[rVV10] GeSi11 (space group P3m1): hole mass (harmonic mean over directions) = 0.220 m_e